clean RuAl(110) slab, surface Ru atom (bonded to 6 Al and 4 Ru, and to N of the adsorbate; 0.3 Å above the adsorbate-free surface's top heavy atom; one of 2 alike) beside intact adsorbed Ta(NMe2)5, θ = 1.00 nm⁻²
functional: r²SCAN ΔSCF on r²SCAN+rVV10 geometries
remark: its lab check passed, but had no case like this; at best metastable, as a reacted form is lower
core-level Ru 3d5/2 binding-energy shift (relative to the substrate's own line): 0.35 eV
initial-state part of the Ru 3d5/2 shift (relative to the substrate's own line): 0.42 eV
final-state (screening) part of the Ru 3d5/2 shift (relative to the substrate's own line): -0.07 eV